Simulation summary

When otavite (CdCO3) in R-3c is calculated with mBJ, the harmonic average of the effective mass of holes over crystal directions is 1.991 m_e.